DFT results

formula & symmetry & case & method & remark & result \\
\hline
RhO2F6 & P-1 & at 2 GPa & HSE06+D3(BJ) & doubtful: the cell isn't fully relaxed & maximum spin magnetic moment on a single atom 1.175 μ_B \\
rhombohedral nickel trifluoride & No. 167 & - & HSE06 hybrid DFT & - & maximum spin magnetic moment on a single atom 1.119 μ_B \\
InTiY$_{2}$N & No. 123 & on the lattice of Y2HfInN & HSE12s & - & maximum spin magnetic moment on a single atom 1.113 μ_B \\
CrSbF$_{6}$ & No. 148 & +1.5% shear strain between [1-100] and [0001] & r2SCAN+rVV10 & - & maximum spin magnetic moment on a single atom 2.566 μ_B \\
RuRb$_{4}$O$_{4}$ & No. 12 & - & vdW-DF-cx & - & maximum spin magnetic moment on a single atom 1.234 μ_B \\
Mn$_{3}$Mg$_{3}$Se$_{4}$Te$_{2}$ & No. 156 & +3% biaxial strain in the (0001) plane & HSE06 hybrid DFT & not the ground state & maximum spin magnetic moment on a single atom 4.629 μ_B; strain energy 12.20 meV atom⁻¹; mean biaxial stress (tension positive) 2.232 GPa \\
MoV$_{2}$TaO$_{6}$ & No. 146 & at 5 GPa & HSE06 hybrid DFT & doubtful & maximum spin magnetic moment on a single atom 2.441 μ_B \\
Li2MnSnSe4 & I-4 & +1.5% biaxial strain in the (001) plane & RS-DDH & - & maximum spin magnetic moment on a single atom 4.517 μ_B \\
HgMn$_{2}$Mg$_{3}$S$_{6}$ & No. 156 & - & HSE06 hybrid DFT & not the ground state & maximum spin magnetic moment on a single atom 4.523 μ_B \\
Ba2OsBiO6 & R-3 & at 3 GPa & DFT (PBEsol) & not the ground state & maximum spin magnetic moment on a single atom 1.489 μ_B \\
MoYLa$_{2}$O$_{6}$ & No. 1 & - & HISS & not the ground state & maximum spin magnetic moment on a single atom 2.058 μ_B; formation energy referenced to the R$\bar{3}$ phases of Y$_{3}$MoO$_{6}$ and La$_{3}$MoO$_{6}$ 12.26 meV atom⁻¹ \\
CuCrSe$_{4}$ & No. 10 & - & HSE06 hybrid DFT & - & maximum spin magnetic moment on a single atom 3.086 μ_B \\
SnNi$_{4}$SiO$_{8}$ & No. 216 & at 8 GPa & vdW-DF & - & maximum spin magnetic moment on a single atom 1.563 μ_B \\
AlTiBiLaO$_{6}$ & No. 146 & - & HSE03 & - & maximum spin magnetic moment on a single atom 0.726 μ_B \\
VMoSe$_{4}$ & No. 187 & - & SCAN & - & maximum spin magnetic moment on a single atom 1.138 μ_B \\
MoN$_{2}$F$_{4}$ & No. 2 & -0.8% uniaxial strain along [100] & DFT-LDA & - & maximum spin magnetic moment on a single atom 0.968 μ_B \\